Simulation summary

Σ3 (22-1)/(001)[1-10] asymmetric tilt grain boundary in fcc Cu, strained perpendicular to the boundary plane at 0 K, in-plane lattice constants frozen, 42-site cell, smallest lateral dimension 2.5 Å, interboundary distance 13 Å, ENCUT 450 eV, strain from the clean-bicrystal length by r²SCAN (remark: not fully relaxed) -> largest void radius at 21% strain (measured to the nearest nucleus) 2.5 Å, peak sideways sliding between neighbouring atoms at ε = 21% 0.4 Å
Σ3 (111)[1-10] symmetric tilt grain boundary in fluorite NiSi2, strained perpendicular to the boundary plane at 0 K, in-plane lattice constants frozen, 30-site cell, smallest lateral dimension 3.8 Å, interboundary distance 16 Å, ENCUT 450 eV, strain from the clean-bicrystal length by r²SCAN (remark: not fully relaxed) -> largest void radius at 12% strain (measured to the nearest nucleus) 2.9 Å, peak sideways sliding between neighbouring atoms at ε = 12% 0.2 Å